Calculated properties

compound  case  method  calculated largest E_g near the Fermi energy [eV]  calculated electronic gap between occupied and empty levels [eV]  net magnetic moment of the simulation cell (spin only) [μB]  maximum local spin moment [μB]
wolframite-type indium vanadate  Er at the In position, substituted fraction x = 1/4  DD-r2SCANH  3.328  3.328  3  2.941